Computed values

## hexagonal lanthanum sesquioxide, tin interstitial migration, path: the lowest for long-range travel within one plane, charge +4
PBEsol results
remark: not checked against measurements
migration barrier: 1.57 eV

## gallium monophosphide, silicon interstitial migration, path: the lowest for long-range travel, charge 0
HSE06 results
remark: not checked against measurements
migration barrier: 0.97 eV

## Al adatom on Al-terminated D023 Al3Zr(112), without reconstruction, thermodynamically most stable termination
RPBE results
remark: the same calculation in r2SCAN missed its lab check on pure metals' adatoms
migration energy along [$\bar{1}$10]: 0.33 eV
Q$_∥$ (E$_f$ + E$_m$) for diffusion parallel to [$\bar{1}$10], stoichiometric crystal at 300 °C: 0.81 eV
E$_m$ along [$\bar{1}$10] (from the lowest metastable state on the path): 0.29 eV
migration energy barrier transverse to [$\bar{1}$10]: 1.01 eV
effective diffusion barrier across [$\bar{1}$10], formation energy plus migration barrier, stoichiometric crystal at 300 °C: 1.49 eV

## ordered Hf$_{0.5}$Zr$_{0.5}$O$_2$ [Pc, No. 7], gold interstitial migration, an ordered alloy, path: the lowest for long-range travel along one line, charge +3
HSE06 results
remark: depends on the cell's size; not checked against measurements
migration barrier: 2.25 eV

## Al vacancy migration along the Σ3 [1$\bar{1}$0](111) symmetric tilt GB of RuAl (CsCl structure)
RPBE results
remark: not checked against measurements
migration energy along [1$\bar{1}$0]: 1.97 eV
migration energy along [11$\bar{2}$]: 1.97 eV

## baddeleyite (zirconium(IV) oxide), silicon interstitial migration, path: the lowest for long-range travel within one plane, charge +4
PBEsol results
remark: not checked against measurements
migration barrier: 2.17 eV
migration volume (positive if pressure raises the barrier): -7.1 Å³
dE_m/dε for in-plane biaxial strain, (001) plane (ε > 0 in tension): -74 meV/%
slope of the hopping barrier versus tensile strain for uniaxial loading along [100]: 135 meV/%

## cubic diamond (carbon), manganese interstitial migration, path: the lowest for long-range travel, charge +1
HSE06 results
remark: a doubtful electronic state
migration barrier: 1.97 eV

## diffusion of the Al self-interstitial along the coincidence interface of NiAl(110) with Ru(0001), domain matching at 8:15 surface unit cells, 30° twist, Ru carrying strains of -0.2% and -2.2%
r2SCAN results
remark: this method missed its lab check; an idealized interface; the defect's lowest form includes an antisite, and might come apart; may depend on the cell's width
migration energy along [001]: 0.75 eV
migration energy along [1$\bar{1}$0]: 0.73 eV
minimum migration barrier over directions, relative to the bulk value: 0.35 eV
migration barrier in the easiest direction minus the bulk's, plus the segregation energy: -2.73 eV

## fluorite-type cobalt disilicide, vacancy-assisted diffusion of substitutional gallium on cobalt sites, path: the lowest for long-range travel
PBEsol results
remark: not checked against measurements
migration barrier: 3.17 eV
migration volume (positive if pressure raises the barrier): 6.9 Å³
strain derivative of the migration barrier for biaxial strain in the (001) plane (tensile positive), minimum over orientations: -140 meV/%
maximum ∂E$_m$/∂ε$_{biax}$ over orientations, (001) plane, tensile strain positive: -14 meV/%
lower limit over orientations of the slope of hopping barrier versus tensile strain, uniaxial loading along [100]: -52 meV/%
maximum strain derivative of the migration barrier over orientations, uniaxial stress along [100] (tensile strain positive): 26 meV/%

## nickel monoaluminide [Pm$\bar{3}$m, No. 221], platinum diffusion via vacancies, replacing aluminum, with an aluminum-site vacancy as its partner
PBEsol on r2SCAN geometries results
remark: not checked against measurements; an upper bound; activation energies built on it missed their lab check
migration energy for three-dimensional diffusion: 2.30 eV
highest transition-state energy among the impurity hops, referenced to the ground-state impurity–vacancy complex: 1.22 eV

## elemental ruthenium, oxygen interstitial migration, path: the lowest for long-range travel along one line
RPBE results
migration barrier: 0.99 eV

## C54-titanium disilicide, vacancy-assisted diffusion of substitutional niobium on titanium sites, path: the lowest for long-range travel
r2SCAN results
remark: not checked against measurements
migration barrier: 4.76 eV